{"formula": "Sc3InN4", "sg": "P21/m", "case": "-1.5% uniaxial strain along [100]", "xc": "r²SCAN", "unit-cell edge length a [Å]": 5.473, "b-axis length [Å]": 3.238, "c-axis lattice parameter [Å]": 10.69, "crystal density [g/cm^3]": 5.436, "mean nearest-neighbor separation [Å]": 2.234, "distance from indium to the closest atom in its first coordination shell [Å]": 2.289}
{"formula": "Sb2Cr4O11", "sg": "C2/m", "xc": "PBE+U", "V/N [Å³/atom]": 11.8}